Simulation summary

compound	space group	case	functional	remark	result
the reaction Rh(acac)(cod)* → Rh(cyclo[CH2CH2CHCHCH2CHCHCH])(acac)* + H* on Rh(211)	-	acac: acetylacetonate, cod: 1,5-cyclooctadiene	r2SCAN+rVV10//rev-vdW-DF2	this method puts whole depositions too far uphill; an adsorbate's ring lies on the surface, and has nearly left its metal; the slab's lower magnetic state isn't used	Δ_rE for separately adsorbed species -0.81 eV
Ce_Zn-doped MgZnO2 (Pmc21) at 12.5% site fraction, 2.6×10²¹ Ce/cm³	-	ordered alloy, periodic dopants in charge state q = 0, undoped lattice parameters from r2SCAN, w/o SOC	LAK on r2SCAN geometries	the same calculation in HSE06 missed its lab check; the mass is rough, as the band is strongly mixed	optical (conductivity) effective mass of electrons 0.736 m_0; plasma energy E_p without background dielectric screening 2.23 eV
reaction Ir(EtCp)(cod)* → Ir(cyclo[CCH2CH2CHCHCH2CH2CH])(EtCp)* + H* on Ir(211) precovered with 7.7 NH per nm²	-	1.82 nm² cell, cod: 1,5-cyclooctadiene	rev-vdW-DF2	-	C-H separation at the saddle point for the dissociating bond 1.50 angstrom; magnitude of the TS imaginary frequency with the slab atoms held fixed 907 1/cm; net adsorbate charge at the transition state from Bader analysis -0.02 e; ZPVE correction to the forward barrier height -0.20 eV
amorphous In-Ga-Zn oxide (In:Ga:Zn = 1:3:6)	-	O atom (neighbours Zn at 1.93 Å (which has 4 O), Zn at 2.03 Å (3 O), Zn at 2.03 Å (4 O), Zn at 2.08 Å (5 O); 3.26 Å from the defect) at an O vacancy holding one H (charge -1; as H on metal; the missing O was bonded to 1 In, 1 Ga and 2 Zn; nearest metals Zn at 1.6 Å, Zn at 1.8 Å, Ga at 2.2 Å, In at 2.3 Å and Zn at 2.6 Å)	LAK ΔSCF on r2SCAN geometries	not checked against measurements; a learned potential made the glass; it may ionize in a larger cell; metals trap two of the electrons, and in HSE06 such forms are almost never as stable as charge +1; without the cell's charged background, about 0.2 eV higher per unit of positive charge	O 1s BE shift vs. mean O BE of the defect-free film -0.77 eV
atomic H adsorbed on Si-terminated tetragonal WSi2(112) precovered with 4.8 CH per nm²	-	1.24 nm² cell	r2SCAN+rVV10//rev-vdW-DF2	the same calculation in rev-vdW-DF2 missed its lab check on clean surfaces; the surface itself rearranges	formation energy relative to H2(g) -0.81 eV; change in adsorbate binding energy from the clean surface (positive = weakened, negative = strengthened) -0.12 eV
NH2/NH-terminated β-Si3N4(0001) (6.0 and 6.0 nm⁻², respectively)	-	one impact of a neutral 25 eV Ar atom, incident along the normal, aimed at a point 0.1 Å from the highest Si atom, on a line that passes 0.52 Å from H 0.9 Å above the top and 0.98 Å from N at the top, slab at 0 K, at the moment of the greatest force on the projectile	r2SCAN molecular dynamics	one trajectory, not a mean	F_projectile 15.5 eV/Å; projectile distance to the closest silicon atom 1.89 angstrom; signed depth of the projectile from the uppermost host atom (positive downward) 0.00 angstrom; kinetic energy carried by the projectile 2.87 eV
clean Al(111)	-	ordered monolayer of C6H6O (R-OH → RO* + ½ H2, R = phenyl), 3.63 molecules/nm², 1 per cell	rev-vdW-DF2	-	average number of bonds between adsorbate and surface, N_b 1 per molecule; O(molecule)–Al(surface) bond length 1.77 angstrom
polar orthorhombic (Pca21) Hf0.5Zr0.5O2 with Sr on 3.12% of the cation sites, compensating vacancies on 1.56% of the O sites and uncompensated vacancies on 1.56% of the O sites	-	stress-free, one quasi-random Zr16Hf15SrO62 cell	DFT (r2SCAN)	not checked against measurements	VRH bulk modulus 204 GPa; polycrystalline shear modulus in the Hill approximation 100 GPa
indium zinc oxide (amorphous, 1 In per 2 Zn)	-	O atom (bonded to 1 In and 2 Zn; 3.94 Å from the defect) at an O vacancy (charge 0; the missing O was bonded to 2 In and 2 Zn; nearest metals Zn at 1.7 Å, In at 2.1 Å, In at 2.1 Å, Zn at 2.7 Å and Zn at 3.3 Å)	LAK on r2SCAN geometries	such values missed their lab check; a learned potential made the glass; it may ionize in a larger cell	C_Q(¹⁷O) 4.35 MHz
4H-SiC	P63mc	Mg on Si's site next to Si on C's site, on the quasi-cubic site of C and the quasi-cubic site of Si, net spin 2 μB at charge +2 and 1 μB at charge +1, in a metastable form at charge +1	DD-r2SCAN	one charge is never the lowest (negative U); it has rearranged away from the named sites; such values missed their lab check	PL band width W(0 K) for electron capture by the +2 state 0.35 eV; luminescence band width at 0 K for capture of a hole by the defect with charge +1 0.37 eV
wurtzite GaN	P63mc	In on Ga's site next to O on N's site, charge +1, atom: In with 3 N at 2.08 to 2.09 Å and 1 O at 2.17 Å, part of the defect	HSE06 ΔSCF on r2SCAN geometries	such values missed their lab check, which had only other elements	In 3d BE shift referenced to the indium-on-gallium defect with charge 0 0.90 eV
a free-standing (101) film of 6 cation layers cut from polar orthorhombic (Pca21) Hf0.5Zr0.5O2	-	polar axis c, Hf and Zr in alternate planes, with 1 × (F⁻ added on the positive face and O replaced by F on the negative face) per 37 Å² cell	r2SCAN on r2SCAN+rVV10 geometries	not checked against measurements; the bare film is only metastable	per-pair energy of placing charges on the bare film's surfaces by reaction with HF and elimination of H2O (negative means energetically favourable) -3.826 eV
h-BN	-	aluminum at the boron position adjacent to a nitrogen-on-boron antisite, at the measured lattice, charge +1, spin 1/2, about C1 symmetry, nucleus: N with 1 N at 1.40 Å and 2 B at 1.47 to 1.52 Å, 1.4 Å from the atom with the most spin	r2SCAN on HSE06 geometries	-	¹⁴N nuclear quadrupole coupling constant 5.66 MHz; Voronoi spin population of the atom 0.087 electrons
H interstitial defect in a-In-Ga-Sn-Zn-O (In:Ga:Sn:Zn = 2:1:1:2 at.)	-	E_F at CBM, ½H2 as reference state, 145-atom structure no. 1	HISS	a learned potential made the glass; the activation energy is too high, to judge by measurements on In-Ga-Zn oxides	E_f + E_m (lowest formation energy, long-range migration barrier), q = +1 0.78 eV
tetragonal rutile SnO2	-	gallium at the tin position, total magnetic moment 1 μB for q = 0 and 0 μB for q = -1	HISS + one-dimensional multiphonon theory with HSE06 coupling	other routes probably dominate; such values missed their lab check badly, and real capture can be far faster	direct non-radiative multiphonon capture cross-section for electrons at 300 K, defect initially in charge state 0 8.7e-23 cm²
wurtzite ZnS with Ca on 4.17% of the cation sites	-	stress-free, one quasi-random Zn46Ca2S48 cell	DFT (r2SCAN)	not checked against measurements	√(C_33^D/ρ) 5.81 km s⁻¹
cubic Y2O3	-	hafnium at the yttrium position adjacent to zirconium at the yttrium position, charge +1, spin 1/2, on the Y site with 6 O at a mean 2.28 Å and the Y site with 6 O at a mean 2.28 Å, about C1 symmetry, nucleus: O with 1 Hf at 2.09 Å, 1 Zr at 2.21 Å and 2 Y at 2.37 to 2.44 Å, 2.21 Å from the atom with the most spin	PBEsol on HSE06 geometries	-	¹⁷O hyperfine coupling (A_xx + A_yy + A_zz)/3 -11.3 MHz; A_dip(¹⁷O) (A∥ = A_iso + 2A_dip) -3.34 MHz; nuclear quadrupole coupling constant of ¹⁷O 0.75 MHz; Voronoi spin population of the atom 0.066 electrons
O interstitial in amorphous Ga2O3	-	at a site where it relaxes in charge state 0 to a peroxide ion, with O–Ga bonds of 1.97 and 1.98 Å on one O and 1.94 and 1.95 Å on the other	DD-PBE0	a learned potential made the glass; not checked against measurements, and a related check on crystals missed; a single hole may be bound too weakly; one site in one model; includes a lasting rearrangement of the glass	effective correlation energy U_eff -0.82 eV
polar orthorhombic (Pca21) HfO2 with Ca on 6.25% of the cation sites and Ta on 12.5% of the cation sites	-	fully relaxed, single Hf26Ta4Ca2O64 SQS	DFT (LDA)	not checked against measurements	calculated electronic band gap (counting any defect levels) 3.41 eV
clean Mo(110)	-	band of the symmetric Mo-Si stretch of SiH bonded to four Mo (one mode per cell) at the reacting site before the step SiH2* → SiH* + H* (earlier: SiH4 dissociates at its bond to H, then the fragment gives H to the face), cell area 1.1 nm²	r2SCAN+rVV10	not checked against measurements	out-of-plane IR intensity per cell 1.5 km/mol
amorphous In-Zn oxide (In:Zn = 1:3)	-	Zn atom (with a share of the trapped electrons; neighbours O at 1.98, 1.98 and 2.00 Å; nearest metal In at 2.82 Å; 3.89 Å from the defect) at interstitial H (charge -1; as a hydroxyl; nearest metals Zn at 2.4 Å, Zn at 2.7 Å, Zn at 2.7 Å, In at 2.8 Å and In at 2.9 Å)	DFT (r2SCAN)	not checked against measurements; a learned potential made the glass; it may ionize in a larger cell; metals trap two of the electrons, and in HSE06 such forms are almost never as stable as charge +1; includes a lasting rearrangement of the glass; without the cell's charged background, about 0.2 eV higher per unit of positive charge; with the core hole its sign may differ	initial-state contribution to the Zn 1s binding energy shift from the average over Zn atoms in the defect-free film 0.55 eV; defect-induced initial-state shift in the Zn 1s binding energy of the same atom 0.83 eV
splitting of Al(CH3)3* into Al(CH3)2* and CH3* on the aluminum-terminated (001) face of theta-CuAl2 after preadsorption of 6.8 iodine atoms per square nanometer	-	surface cell area 1.46 nm²	optB88-vdW//rev-vdW-DF2	this method puts whole depositions too far uphill; the surface itself rearranges	Δ_rE for separately adsorbed species -0.09 eV
layered hexagonal (held flat) AlN with Mg on 25% of the cation sites and Zr on 25% of the cation sites, with the dopants confined to every second basal plane	-	relaxed lattice, Al24Mg12Zr12N48 simulation cell	DFT (LDA)	not checked against measurements	cell parameter a 3.476 angstrom; c lattice parameter 4.337 angstrom
Mn_Si substitutional defect at the Σ5 (210)[001] symmetric tilt GB in NiSi2 (fluorite)	-	solute swapped for a Si atom 0.2 Å from the plane of the boundary, one per 1.30 nm² of boundary area	DFT (r2SCAN)	not checked against measurements	impurity segregation energy with respect to a substitutional lattice site in bulk NiSi2 (negative if bound) 0.11 eV